Calculations on monoclinic SbP2 (C2/m) with r2SCAN+rVV10 yield an absorption cross section per unit volume of a small sphere in water from 400 to 700 nm of 13 μm²/μm³ and an absorption cross section per unit volume of a small sphere in water from 700 to 1350 nm of 4.1 μm²/μm³.
With DFT-r2SCAN, we obtain for rhombohedral OsNi3Ce2 (R-3m) an absorption cross section per unit volume of a small sphere in water from 400 to 700 nm of 10 μm²/μm³ and an absorption cross section per unit volume of a small sphere in water from 700 to 1350 nm of 3.2 μm²/μm³.